r2SCAN meta-GGA predicts that Y4Ga2O9 (Pbcn) has a mean atoms-in-molecules (AIM) basin volume for Y of 12.9 Å3, a mean atoms-in-molecules (AIM) basin volume for Ga of 8.4 Å3 and a mean atoms-in-molecules (AIM) basin volume for O of 15.2 Å3. r²SCAN+rVV10 predicts that tetragonal NaGdTe₄ (P4/nbm) has a mean atoms-in-molecules (AIM) basin volume for Na of 10.1 Å3, a mean atoms-in-molecules (AIM) basin volume for Gd of 18.5 Å3 and a mean atoms-in-molecules (AIM) basin volume for Te of 38.9 Å3. r²SCAN+U gives monoclinic FeInVF₆ (C2) a mean atoms-in-molecules (AIM) basin volume for Fe of 10.1 Å3, a mean atoms-in-molecules (AIM) basin volume for In of 30.7 Å3, a mean atoms-in-molecules (AIM) basin volume for V of 7.9 Å3 and a mean atoms-in-molecules (AIM) basin volume for F of 16.0 Å3. r²SCAN+rVV10 gives monoclinic Sn₂AsSe₄ (Cc) a mean atoms-in-molecules (AIM) basin volume for Sn of 22.1 Å3, a mean atoms-in-molecules (AIM) basin volume for As of 19.3 Å3 and a mean atoms-in-molecules (AIM) basin volume for Se of 31.7 Å3. r²SCAN+rVV10 predicts that tetragonal SrNbP (P4/nmm) has a mean atoms-in-molecules (AIM) basin volume for Sr of 32.0 Å3, a mean atoms-in-molecules (AIM) basin volume for Nb of 16.4 Å3 and a mean atoms-in-molecules (AIM) basin volume for P of 29.4 Å3. r2SCAN meta-GGA gives orthorhombic ScCrCo₂Sb₂ (Pmn2₁) a mean atoms-in-molecules (AIM) basin volume for Sc of 11.1 Å3, a mean atoms-in-molecules (AIM) basin volume for Cr of 12.7 Å3, a mean atoms-in-molecules (AIM) basin volume for Co of 15.5 Å3 and a mean atoms-in-molecules (AIM) basin volume for Sb of 26.0 Å3. r2SCAN meta-GGA gives rhombohedral Na₂LiAlH₆ (R3̄) a mean atoms-in-molecules (AIM) basin volume for Na of 8.9 Å3, a mean atoms-in-molecules (AIM) basin volume for Li of 3.5 Å3, a mean atoms-in-molecules (AIM) basin volume for Al of 4.5 Å3 and a mean atoms-in-molecules (AIM) basin volume for H of 11.9 Å3. r2SCAN meta-GGA gives trigonal Ac₃Ga₅SiO₁₄ (P3) a mean atoms-in-molecules (AIM) basin volume for Ga of 8.0 Å3, a mean atoms-in-molecules (AIM) basin volume for Ac of 21.9 Å3, a mean atoms-in-molecules (AIM) basin volume for Si of 2.9 Å3 and a mean atoms-in-molecules (AIM) basin volume for O of 14.3 Å3. r2SCAN meta-GGA gives tetragonal YRu₂Sb₂ (I4/mmm) a mean atoms-in-molecules (AIM) basin volume for Y of 17.3 Å3, a mean atoms-in-molecules (AIM) basin volume for Ru of 20.5 Å3 and a mean atoms-in-molecules (AIM) basin volume for Sb of 23.3 Å3. r2SCAN meta-GGA predicts that triclinic Ca₄IrIn (P1̄) has a mean atoms-in-molecules (AIM) basin volume for Ca of 17.8 Å3, a mean atoms-in-molecules (AIM) basin volume for Ir of 38.7 Å3 and a mean atoms-in-molecules (AIM) basin volume for In of 68.3 Å3. r2SCAN meta-GGA gives apatite-type Ca₅(PO₄)₃Br a mean atoms-in-molecules (AIM) basin volume for Ca of 12.1 Å3, a mean atoms-in-molecules (AIM) basin volume for P of 2.8 Å3, a mean atoms-in-molecules (AIM) basin volume for O of 15.0 Å3 and a mean atoms-in-molecules (AIM) basin volume for Br of 30.2 Å3. r2SCAN meta-GGA predicts that rhombohedral Cu₃Ti₃NbO₁₂ (R3̄) has a mean atoms-in-molecules (AIM) basin volume for Cu of 8.9 Å3, a mean atoms-in-molecules (AIM) basin volume for Ti of 6.9 Å3, a mean atoms-in-molecules (AIM) basin volume for Nb of 8.9 Å3 and a mean atoms-in-molecules (AIM) basin volume for O of 11.9 Å3. r2SCAN meta-GGA gives tetragonal Hf₂Hg (I4/mmm) a mean atoms-in-molecules (AIM) basin volume for Hf of 18.3 Å3 and a mean atoms-in-molecules (AIM) basin volume for Hg of 26.1 Å3. r²SCAN+U predicts that Ca8Mn5Ti3O24 (P4/mmm) has a mean atoms-in-molecules (AIM) basin volume for Ca of 11.7 Å3, a mean atoms-in-molecules (AIM) basin volume for Mn of 6.3 Å3, a mean atoms-in-molecules (AIM) basin volume for Ti of 6.3 Å3 and a mean atoms-in-molecules (AIM) basin volume for O of 12.0 Å3. r2SCAN meta-GGA gives tetragonal Ca₃Pt₂Au (P4/mmm) a mean atoms-in-molecules (AIM) basin volume for Ca of 12.9 Å3, a mean atoms-in-molecules (AIM) basin volume for Pt of 30.1 Å3 and a mean atoms-in-molecules (AIM) basin volume for Au of 31.5 Å3. r2SCAN meta-GGA predicts that rhombohedral ZrNF (R3̄m) has a mean atoms-in-molecules (AIM) basin volume for Zr of 10.6 Å3, a mean atoms-in-molecules (AIM) basin volume for N of 13.5 Å3 and a mean atoms-in-molecules (AIM) basin volume for F of 11.3 Å3.